{"formula": "Sn2Si4C5Ge", "sg": "P3m1", "case": "Bi substituting for Si (site 4 of 4), 6.25% Bi", "xc": "LAK", "electronic DOS in a window of about ±0.4 eV centered on the Fermi energy [states/eV per atom]": 0.073}
{"formula": "Hf2Ta2NbC5", "sg": "Cm", "case": "Pb_Ta (site 2 of 2), 1 in 6", "xc": "GGA-PBE", "remark": "doubtful: it relaxed to a cell whose proportions differ from the given one's by over 8%", "electronic DOS in a window of about ±0.4 eV centered on the Fermi energy [states/eV per atom]": 0.271}
{"formula": "ZrSnTe4", "sg": "P2/m", "xc": "LDA", "electronic DOS in a window of about ±0.4 eV centered on the Fermi energy [states/eV per atom]": 0.554}
{"formula": "Pt8GeSi3", "sg": "P2/m", "case": "neutral Pt vacancy (next to 1 Ge, 6 Pt and 3 Si), 24-atom cell", "xc": "GGA-PBEsol", "electronic DOS in a window of about ±0.4 eV centered on the Fermi energy [states/eV per atom]": 0.317}